Calculated properties

When the (1 1 0) face of Nd3 Ni2 Sn7 in Cmmm (spin-restricted) is calculated with DFT-r2SCAN, the work function φ is 4.07 eV.